Simulation summary

When PdPtSe₄ [C2/m] is calculated with r²SCAN+rVV10, the area-normalized exfoliation energy is 25.5 meV/Å², the E_exfoliation is 103 meV atom⁻¹ and the ionisation energy of the monolayer is 5.82 eV.

When Cr2TaSe6 [C2/m] is calculated with r²SCAN+rVV10, the area-normalized exfoliation energy is 20.7 meV/Å², the E_exfoliation is 74 meV atom⁻¹, the exfoliation energy E_exf referenced to a more stable stacking sequence is 23.3 meV/Å², the monolayer density of states at the Fermi level is 0.29 per eV per atom and the monolayer WF is 5.82 eV.

We ran r²SCAN+rVV10 on Pd₃As₂S₈ [P3̄m1] and found that its area-normalized exfoliation energy is 28.1 meV/Å², its E_exfoliation is 89 meV atom⁻¹, its ionisation energy of the monolayer is 6.74 eV and its electron affinity of an isolated layer is 4.97 eV.

When Li₂ReCl₆ [R3̄] is calculated with r²SCAN+rVV10, the area-normalized exfoliation energy is 12.2 meV/Å², the E_exfoliation is 45 meV atom⁻¹ and the ionisation energy of the monolayer is 7.06 eV.

We ran r²SCAN+rVV10 on Ba₂IrZn [R3m] and found that its area-normalized exfoliation energy is 29.8 meV/Å², its E_exfoliation is 127 meV atom⁻¹, its monolayer density of states at the Fermi level is 0.57 per eV per atom, its monolayer WF is 2.76 eV and its out-of-plane distance between a layer's outermost nuclei is 4.06 Å.

We ran r²SCAN+rVV10 on Cs₃OF [P2₁/m] (remark: The free layer's ionisation energy lies outside the usual range, so it may be wrong) and found that its area-normalized exfoliation energy is 13.2 meV/Å², its E_exfoliation is 43 meV atom⁻¹, its ionisation energy of the monolayer is 1.48 eV and its electron affinity of an isolated layer is 0.70 eV.

When C₁₂H₁₂Cu₂N₈ [P2₁/c] is calculated with r²SCAN+rVV10, the area-normalized exfoliation energy is 14.4 meV/Å², the E_exfoliation is 50 meV atom⁻¹, the ionisation energy of the monolayer is 4.48 eV, the electron affinity of an isolated layer is 2.64 eV and the out-of-plane distance between a layer's outermost nuclei is 6.49 Å.

We ran r²SCAN+rVV10 on Bi3SBr7 [P3m1] and found that its area-normalized exfoliation energy is 11.8 meV/Å², its E_exfoliation is 62 meV atom⁻¹ and its work function difference ΔΦ between the two faces of the monolayer is 0.02 eV.

When MnGaSn₂S₅ [Cmc2₁] is calculated with r²SCAN+rVV10, the area-normalized exfoliation energy is 39.9 meV/Å², the E_exfoliation is 96 meV atom⁻¹ and the interlayer binding energy without relaxation of the isolated layer is 60.6 meV/Å².

When Y₂Te₅O₁₃ [P1̄] is calculated with r²SCAN+rVV10, the area-normalized exfoliation energy is 46.8 meV/Å², the E_exfoliation is 67 meV atom⁻¹ and the ionisation energy of the monolayer is 5.85 eV.

When LiCr₃Cl₈ [R3̄m] is calculated with r²SCAN+U+rVV10, the area-normalized exfoliation energy is 13.1 meV/Å², the E_exfoliation is 48 meV atom⁻¹, the monolayer density of states at the Fermi level is 0.77 per eV per atom and the monolayer WF is 5.58 eV.

When MnBr₂ [P3̄m1] is calculated with r²SCAN+U+rVV10, the area-normalized exfoliation energy is 12.7 meV/Å², the E_exfoliation is 55 meV atom⁻¹, the ionisation energy of the monolayer is 6.85 eV and the electron affinity of an isolated layer is 3.33 eV.

When MnRhSe₂ [Pmm2] is calculated with r²SCAN+rVV10, the area-normalized exfoliation energy is 27.8 meV/Å², the E_exfoliation is 105 meV atom⁻¹, the monolayer density of states at the Fermi level is 0.84 per eV per atom, the work function difference ΔΦ between the two faces of the monolayer is 0.23 eV and the out-of-plane distance between a layer's outermost nuclei is 2.99 Å.

When Li₂Pb₂NpO₆ [P3̄] is calculated with r²SCAN+rVV10, the area-normalized exfoliation energy is 14.1 meV/Å², the E_exfoliation is 32 meV atom⁻¹, the exfoliation energy E_exf referenced to a more stable stacking sequence is 15.1 meV/Å² and the ionisation energy of the monolayer is 4.63 eV.

When GaTe [C2/m] is calculated with r²SCAN+rVV10, the area-normalized exfoliation energy is 14.6 meV/Å², the E_exfoliation is 59 meV atom⁻¹, the ionisation energy of the monolayer is 5.23 eV and the electron affinity of an isolated layer is 3.40 eV.

We ran r²SCAN+rVV10 on C₇H₉CuMo₃N₅O₁₀ [P2₁/m] and found that its area-normalized exfoliation energy is 30.8 meV/Å², its E_exfoliation is 29 meV atom⁻¹, its ionisation energy of the monolayer is 6.09 eV and its electron affinity of an isolated layer is 4.57 eV.

When Na₂PdCl₆ [R3̄] is calculated with r²SCAN+rVV10, the area-normalized exfoliation energy is 13.5 meV/Å², the E_exfoliation is 57 meV atom⁻¹, the ionisation energy of the monolayer is 8.21 eV, the electron affinity of an isolated layer is 6.09 eV and the out-of-plane distance between a layer's outermost nuclei is 2.72 Å.

When SrSb₂F₁₂ [C2] is calculated with r²SCAN+rVV10, the area-normalized exfoliation energy is 13.0 meV/Å², the E_exfoliation is 20 meV atom⁻¹ and the ionisation energy of the monolayer is 11.23 eV.

When Mn₂PdO₆ [C2/m] is calculated with r²SCAN+U+rVV10, the area-normalized exfoliation energy is 22.7 meV/Å², the E_exfoliation is 56 meV atom⁻¹, the ionisation energy of the monolayer is 8.42 eV and the electron affinity of an isolated layer is 6.15 eV.

When ScGeTe₃ [P2₁/m] is calculated with r²SCAN+rVV10, the area-normalized exfoliation energy is 19.0 meV/Å², the E_exfoliation is 55 meV atom⁻¹, the exfoliation energy E_exf referenced to a more stable stacking sequence is 21.0 meV/Å², the monolayer density of states at the Fermi level is 0.34 per eV per atom and the monolayer WF is 5.43 eV.

When Cu₅SeS₂ [I4/mmm] is calculated with r²SCAN+rVV10, the area-normalized exfoliation energy is 26.5 meV/Å², the E_exfoliation is 47 meV atom⁻¹, the monolayer density of states at the Fermi level is 0.45 per eV per atom, the monolayer WF is 5.94 eV and the out-of-plane distance between a layer's outermost nuclei is 6.50 Å.

When ZrSnS4 [C2/m] is calculated with r²SCAN+rVV10, the area-normalized exfoliation energy is 16.5 meV/Å², the E_exfoliation is 65 meV atom⁻¹ and the ionisation energy of the monolayer is 6.93 eV.

When Co2SnTa4Se12 [C2/m] is calculated with r²SCAN+rVV10, the area-normalized exfoliation energy is 20.8 meV/Å², the E_exfoliation is 71 meV atom⁻¹, the monolayer density of states at the Fermi level is 0.13 per eV per atom, the monolayer band overlap is 0.07 eV and the monolayer WF is 5.41 eV.

We ran r²SCAN+rVV10 on Sr₆NiRh [C2/m] and found that its area-normalized exfoliation energy is 42.6 meV/Å², its E_exfoliation is 272 meV atom⁻¹, its monolayer density of states at the Fermi level is 0.39 per eV per atom, its monolayer WF is 2.48 eV and its out-of-plane distance between a layer's outermost nuclei is 3.91 Å.